First-principles data

HSEsol gives Ge5Te6 (C2/c) a computed smallest direct gap of 0.70 eV, a ρ of 5.76 g/cm³ and a formation energy ΔEcp relative to the most competing phases of 53 meV/atom.
HSE06 gives CdMg5S6 (C2/m, #12) a computed smallest direct gap of 3.08 eV, a computed Eg (with SOC) of 3.07 eV, a ρ of 3.27 g/cm³ and a formation energy ΔEcp relative to the most competing phases of 35 meV/atom.
HSE06 gives TlBrF (P4/mbm, #127) a computed smallest direct gap of 2.96 eV.
r2SCANh predicts that AlZnSbTe (Pmn21, #31) has a computed smallest direct gap of 2.34 eV, a computed Eg (with SOC) of 2.10 eV, a ρ of 4.91 g/cm³ and a formation energy ΔEcp relative to the most competing phases of 11 meV/atom.
HSE06 gives MoPb2O5 (C2/m, #12) a computed smallest direct gap of 4.00 eV.
HSE06 gives SmKS2 (R-3m, #166) (remark: 4f levels left out) a computed smallest direct gap of 3.79 eV.
HSE06 gives InSCl (P21/c) a computed smallest direct gap of 3.44 eV and a computed Eg (with SOC) of 3.43 eV.
HSE06 gives BiYCaSrO6 (P21, #4) a computed smallest direct gap of 4.03 eV and a computed Eg (with SOC) of 3.86 eV.
HSE06 gives marcasite-type RuAs2 (Pnnm, #58) a computed smallest direct gap of 1.55 eV.
HSE06 predicts that ordered GeTe0.8Se0.2 (I4/mmm, #139) has a computed smallest direct gap of 0.36 eV.
HSE06 gives GeTeS (P21/c, #14) a computed smallest direct gap of 1.77 eV.
r²SCAN gives Ni5Ba6O15 (R32, #155) a computed smallest direct gap of 0.75 eV.
HSE06 predicts that MnMgTe2 (P-4m2, #115) has a computed smallest direct gap of 3.23 eV and a computed Eg (with SOC) of 3.05 eV.
r²SCAN gives Th3AsN3 (R-3, #148) a computed smallest direct gap of 0.69 eV.
HSE06 predicts that USrBa2O6 (R-3, #148) has a computed smallest direct gap of 4.21 eV.
HSE06+D3 predicts that CdSiP2 (I-42d) has a computed smallest direct gap of 1.92 eV, a computed Eg (with SOC) of 1.92 eV, a ρ of 4.11 g/cm³ and a formation energy ΔEcp relative to the most competing phases of -58 meV/atom. In the lab, it shows a smallest direct gap of 2.71 eV (300 K, reflectance spectra), a band gap of 2.2 eV (chalcopyrite, 298 K) and a density of 3.97 g/cm³ (chalcopyrite, pycnometric).
r²SCAN predicts that Ca3Li4Si2N6 (C2/m, #12) (NM calculation) has a computed smallest direct gap of 3.22 eV.
HSE06+D3 predicts that GeSb4S7 (P-3m1, #164) has a computed smallest direct gap of 0.61 eV, a ρ of 4.86 g/cm³ and a formation energy ΔEcp relative to the most competing phases of 94 meV/atom.
r²SCAN gives VZn2O4 (Imma, #74) a computed smallest direct gap of 0.78 eV.
HSE06 predicts that InZnAsSe (R3m, #160) has a computed smallest direct gap of 0.95 eV, a computed Eg (with SOC) of 0.82 eV, a ρ of 5.32 g/cm³ and a formation energy ΔEcp relative to the most competing phases of 46 meV/atom.
HSE06 gives In2AgPSe2 (I-4m2, #119) a computed smallest direct gap of 0.86 eV and a computed Eg (with SOC) of 0.79 eV.
r²SCAN gives BaAg2GeS4 (I222) (no spin) a computed smallest direct gap of 1.15 eV.
HSE06 predicts that Tl2Sn2S3 (C2/c) has a computed smallest direct gap of 1.59 eV, a computed Eg (with SOC) of 1.30 eV, a ρ of 6.02 g/cm³ and a formation energy ΔEcp relative to the most competing phases of -9 meV/atom. Experimentally, Tl2Sn2S3 (monoclinic) has a density of 6.55 g/cm³ (X-ray).
r²SCAN predicts that Nb2Ca4O9 (P-3c1, #165) has a computed smallest direct gap of 4.41 eV.
r2SCAN+U gives Ga2Mn2MgO8 (Imm2, #44) a computed smallest direct gap of 2.25 eV.
HSE06 predicts that GeV2O7 (Pa-3, #205) has a computed smallest direct gap of 3.95 eV.
HSE06 gives V4MgO10 (Amm2, #38) a computed smallest direct gap of 1.90 eV, a ρ of 3.18 g/cm³ and a formation energy ΔEcp relative to the most competing phases of 39 meV/atom.
HSE06 predicts that SnCdAg2Te3S (Cm, #8) has a computed smallest direct gap of 0.67 eV.
HSE06 gives HgLu2O4 (P-3m1, #164) a computed smallest direct gap of 3.74 eV and a computed Eg (with SOC) of 3.47 eV.
HSE06 gives ZrRb4Te4 (P42/nmc, #137) a computed smallest direct gap of 3.05 eV, a computed Eg (with SOC) of 2.94 eV, a ρ of 3.67 g/cm³ and a formation energy ΔEcp relative to the most competing phases of -31 meV/atom.
HSE06 gives RuNiF6 (R-3, #148) a computed smallest direct gap of 2.46 eV.
HSE06 predicts that MoCaN3 (C2/m, #12) has a computed smallest direct gap of 1.87 eV, a ρ of 4.26 g/cm³ and a formation energy ΔEcp relative to the most competing phases of 165 meV/atom.